Computed values

Formula  Space group  System  Functional  Remark  Result
AgZn2AlO4 (silver zinc aluminum oxide)  #31  -  r2SCAN+rVV10  -  mass density 5.67 g cm⁻³; cohesive energy 4.57 eV atom⁻¹
alpha-GaTe  -  Ga interstitial (Ga(i))  a hydrogen-like model (on r2SCAN+rVV10's band mass)  a hydrogen-like estimate  donor ionization energy ΔED from the conduction band edge 0.03 eV; energy separation between the deepest defect level and the nearest band edge 0.03 eV
GdCo3B2 (gadolinium cobalt boride)  #191  (20-21)-oriented surface  r²SCAN  -  vacuum work function 3.66 eV
CsCl-type TiBe  -  -  r²SCAN  -  E_f -0.16 eV atom⁻¹
K2AgVS4 (potassium silver vanadium sulfide)  #70  -  r²SCAN  -  E_f -1.12 eV atom⁻¹
C36 NbZn2  P63/mmc  -  r²SCAN  -  net magnetic moment μ 0.00 Bohr magnetons per atom
LiMoSbO6  #33  -  r²SCAN  -  E_f -1.80 eV atom⁻¹
intermetallic Y5HfRh6  #71  -  r²SCAN  -  E_f -0.88 eV atom⁻¹
CaAl2Br8 (calcium aluminum bromide)  #12  -  HSE  -  calculated direct gap Eg^dir 5.25 eV
intermetallic TaAu5  #123  -  r²SCAN  -  E_f -0.05 eV atom⁻¹
YMnSi (yttrium manganese silicide)  #62  -  r²SCAN  -  mass density 4.95 g cm⁻³; energy above the convex hull of competing phases 16 meV per atom; cohesive energy 4.67 eV atom⁻¹; total DOS at the Fermi energy 0.80 per eV per atom
Ca4Al6O12Se  #217  -  r²SCAN  -  B0 94 GPa
intermetallic Sr7Au3  #186  -  r2SCAN+rVV10  -  mass density 5.31 g cm⁻³; energy above the convex hull of competing phases 1 meV per atom; cohesive energy 3.01 eV atom⁻¹; total DOS at the Fermi energy 0.70 per eV per atom
Hf2V2C3 (hafnium vanadium carbide)  #12  (31-1)-oriented surface  r²SCAN  -  vacuum work function 3.93 eV
Ni5ZrO4(BO3)2  #26  -  r²SCAN  the magnetic order is undecided  largest atom-resolved magnetic moment 1.62 μ_B; magnetization 0.13 T; magnetic energy difference ΔE = E_other − EFM (lowest-energy other order) -28 meV per magnetic atom
Sb3Te4  #166  -  r2SCAN+rVV10  -  E_f -0.06 eV atom⁻¹
Sr2TaN3  C2/c  -  DD-r2SCANH with spin-orbit coupling  -  calculated band gap Eg 4.07 eV
InAsSe  #55  -  r²SCAN  -  r2SCAN electronic dielectric constant 9.17
MnVO4 (manganese vanadium oxide)  #15  (011)-oriented surface  r²SCAN  -  molecular adsorption energy of CH4 with the functional used -0.24 eV
TlLaTe4  P4/nbm  (001) surface  r2SCAN+rVV10  -  χ (semilocal DFT) 3.38 eV; semilocal ionization energy 3.95 eV
β-CdUO4  -  -  TASK  -  excess of the minimum direct energy gap over Eg (DFT, TASK functional) 0.05 eV
Sr24Hf5TiO36  P-3  -  HSE  -  calculated band gap Eg 4.86 eV
MgSb4Te7(0001)  #164  -  r2SCAN+rVV10  -  γ_surf 0.16 J/m2
AgCdInSe3 (silver cadmium indium selenide)  #122  -  HSE  -  calculated band gap Eg 1.05 eV